DFT results

InGaPAs (space group Pm), Si substituting for As (site 2 of 3), 1 in 6 by PET-MAD-S 1.6 (machine-learned potential) => substitution energy 1.4 eV
SiGe (001) (space group Pmma), 11.2 Å layer with hydrogen surface passivation by HSE06@PBE => calculated direct band gap 1.776 eV
Sn2S3Se (space group Imm2), neutral Se vacancy, 24-atom cell, from the pure elements by DFT (PBE) => E_form 1.1 eV
GeSb2Te4 (space group R-3m), Al_Ge defect, 1 in every 4 substituted by DFT (r2SCAN) => lattice constant a 4.288 Å, unit-cell edge length c 39.30 Å, ⟨d⟩ from the doped site to its 6 NNs 2.862 Å, atomic volume change ΔΩ/Ω0 0.606 %